First-principles data

r2SCAN meta-GGA predicts that SrRuS2 in R-3m has a ΔH_f of -1.24 eV/atom.